Task: estimate the DFT (PBEsol) result for the band of the rock of CH3 bonded to C (mixed with the symmetric N-C stretch of CH bonded to two C and N; the 4th highest in wavenumber of 5 such; one mode per cell) at the reacting site after the step SiH3(NiPr2) → SiH3* + NiPr2* on bare (0001)-oriented Ru (cell area 1.0 nm²) (remark: not checked against measurements; the product may have lower forms).
Answer: IR intensity per cell with the field normal to the surface 0.5 km/mol

Q: What does LAK + Landauer transport give for substitutional Ru on the Ni site at the Σ7(321)[-111] symmetric tilt grain boundary in CsCl-type NiAl (GB solute coverage = 3.26 atoms nm⁻²) (remark: the same calculation in r2SCAN missed its lab check on pure metals' clean boundaries; may not be converged)?
A: The change in specific resistance relative to the clean grain boundary is 0.222 fΩ m², the RA product is 1.01 fΩ m², the mean electron reflectivity is 51.4 % and the area-normalised Landauer conductance, G/A is 0.5073 ×10¹⁵ S/m².

Task: estimate the LAK on r²SCAN geometries result for a Zn atom (bonded to 4 O at 1.94 to 2.05 Å) in a-Ga-Zn-O (cation ratio Ga:Zn = 1:1) (non-defective cell, melt-quench realization 5) (remark: such values missed their lab check; a learned potential made the glass).
Answer: ⁶⁷Zn NQCC (C_Q) 7.2 MHz

Task: estimate the r2SCAN meta-GGA result for Fd-3m diamond doped to a level of 1.4×10²¹/cm³ by replacing 0.781% of its C with Sb (periodically repeated neutral dopants, lattice constants fixed at the undoped r2SCAN values, no SOC) (remark: not checked against measurements).
Answer: v_doped/v_undoped (band velocity at the Fermi surface, supercell folding corrected) 0.97, unfolded-band spectral weight at k_F 76 %, Sb-projected weight of the band at E_F 8.5 % and host band weight on the substitution site before doping (at the Fermi surface) 0.8 %

Task: estimate the transition-state theory on rev-vdW-DF2 with r²SCAN+rVV10's prefactor result for a single Fe adatom on clean ZrN(100) (remark: the same calculation in r2SCAN+rVV10 missed its lab check on barriers; the program warned about an electronic state).
Answer: rate constant k_hop(25 °C) per path, easiest direction 0.014 s⁻¹, rate constant k_hop(100 °C) per path, easiest direction 12 s⁻¹, rate constant k_hop(250 °C) per path, easiest direction 29000 s⁻¹ and rate constant k_hop(400 °C) per path, easiest direction 2.2e+06 s⁻¹

Task: estimate the HISS result for interstitial O near the a-HfO2/a-InGaZnO4 interface (0.8 Å into the amorphous InGaZnO4 from interface 2, bonded to 1 Hf + 1 In + 1 O at charge +1, bonded to 1 Ga + 2 Hf at charge -2) (remark: one site in one model; the glass itself may hold the carrier; includes a wider rearrangement of the stack; not converged with the cell's size; the same calculation in HSE06 missed its lab check).
Answer: Fermi level above the amorphous InGaZnO4 VBM at which charge states 0 and -2 have equal formation energy 3.22 eV

Task: estimate the r²SCAN with a full core hole result for an O atom (neighbours Ga at 1.81 Å (which has 4 O), Ga at 1.84 Å (4 O), Ga at 1.95 Å (4 O)) in amorphous Ga2O3 (defect-free, quenched sample 7, 1 eV broadening, energy scale calibrated to ZnO's measured peak) (remark: not checked against measurements; a learned potential made the glass).
Answer: maximum cross-section σ_max of the 1st of 3 O K-edge absorption peaks 1.07 Mb, peak absorption cross section at the oxygen K edge (2nd peak out of 3) 1.09 Mb and photoabsorption cross-section σ at the 3rd of 3 O K-edge peaks 1.05 Mb

Task: estimate the r2SCAN meta-GGA result for an O atom (bonded to 2 In and 1 Ga; 3.98 Å from the defect) at an O vacancy holding one H (charge +1; as H on metal; the missing O was bonded to 1 In, 2 Ga and 1 Zn; nearest metals Ga at 1.9 Å, In at 2.4 Å, Zn at 2.5 Å, Ga at 2.6 Å and Ga at 3.5 Å) in amorphous phase of In-Ga-Zn-O with 3:2:1 cation stoichiometry (remark: not checked against measurements; a learned potential made the glass; without the cell's charged background, about 0.2 eV higher per unit of positive charge; with the core hole its sign may differ).
Answer: O 1s binding energy shift in the initial-state approximation, relative to the O mean in the pristine film 0.26 eV and change in the atom's initial-state O 1s binding energy on introducing the defect -0.01 eV

Task: estimate the r2SCAN meta-GGA result for an O atom (bonded to 3 Ga; 2.56 Å from the defect) at an O vacancy holding one H (charge -1; as H on metal; the missing O was bonded to 3 Ga; nearest metals Ga at 1.8 Å, Ga at 1.8 Å, Ga at 2.0 Å, Ga at 3.3 Å and Ga at 3.6 Å) in a-In-Ga-O (cation ratio In:Ga = 1:5) (remark: not checked against measurements; a learned potential made the glass; metals trap two of the electrons, and in HSE06 such forms are almost never as stable as charge +1; without the cell's charged background, about 0.2 eV higher per unit of positive charge; with the core hole its sign may differ).
Answer: O 1s binding energy shift in the initial-state approximation, relative to the O mean in the pristine film 0.10 eV and change in the atom's initial-state O 1s binding energy on introducing the defect -0.11 eV

Q: What does r²SCAN+rVV10 give for tetragonal (P42/nmc) HfO2 with Sr on 6.25% of the cation sites and Mo on 6.25% of the cation sites (stress-free, one quasi-random Hf28Sr2Mo2O64 cell) (remark: not checked against measurements; the tetragonal cell is distorted, and is tetragonal only on average)?
A: The smallest pseudocubic lattice constant is 5.092 Å, the intermediate pseudocubic lattice parameter is 5.123 Å and the pseudocubic long-axis length is 5.175 Å.

Q: What does r²SCAN+rVV10 give for the reaction Si-N + HBr → Si-Br + H-N of one molecule with one Si-N bond in amorphous Si40O40N18C10H14 cell representing SiOCN with 11 at.% H (cleavage of one typical 1.73 Å bond between the attacked Si (bonded to 3 O, 1 N) and N (bonded to 3 Si, at 115° and 122° to the cleaved bond)) (remark: the glass is a bond-switching model; the highest of 2 saddles)?
A: The ΔE_ZPE at the TS (vs. free gas + empty glass) is 0.03 eV.

Task: estimate the r²SCAN ΔSCF on r²SCAN+rVV10 geometries result for a C atom (bonded to 3 H and Ga; one of 3 alike) of intact adsorbed GaMe3 on α-quartz SiO2(10-10) with 7.6 vicinal OH/nm² (coverage = 0.76/nm2) (remark: not checked against measurements).
Answer: C 1s core-level shift relative to C bonded to 3 H and Ga in gas-phase GaMe3 -0.62 eV, initial-state contribution to the C 1s core-level shift relative to C bonded to 3 H and Ga in gaseous GaMe3 0.17 eV and final-state effect on the carbon 1s binding-energy shift relative to carbon bonded to 3 H and Ga in gas-phase trimethylgallium -0.79 eV